La3B2C2O2 in C2/m / TM / E_f: -1.41 eV atom⁻¹
LiPtPd2 in P4/mmm / r²SCAN / E_f: -0.33 eV atom⁻¹
δ-Pd2Al3 / TPSS (remark: doubtful: it includes the strain energy of another functional's geometry) / E_f: -0.72 eV atom⁻¹
Ti2Mn2Ir2GaAl in P-4m2 / PET-OMat-S (machine-learned potential) / E_f: -0.64 eV atom⁻¹
BaPb4Te5 in Immm / PBEsol / E_f: -0.64 eV atom⁻¹
Fe3Se3S in R-3m / r²SCAN / E_f: -0.25 eV atom⁻¹
Ta2WMoCo8 in P3m1 / r²SCAN / E_f: -0.03 eV atom⁻¹
intermetallic PdCu2Al3 in P4/mmm / revTPSS (remark: doubtful: it includes the strain energy of another functional's geometry) / E_f: -0.42 eV atom⁻¹
hafnium tantalum carbide (HfTa2C) in Cmmm, Cmmm site ordering, fraction of unlike pairs = 44% / r²SCAN / E_f: -0.38 eV atom⁻¹
As2Se5 in C2/m / r2SCAN+D3(BJ) (remark: doubtful: it includes the strain energy of another functional's geometry) / E_f: -0.03 eV atom⁻¹
As2Sb2STe5, isolated sheet / LDA (remark: doubtful: it includes the strain energy of another functional's geometry) / E_f: -0.04 eV atom⁻¹
double perovskite Sr2AlSbO6 / MACE-MPA-0 (machine-learned potential) / E_f: -2.67 eV atom⁻¹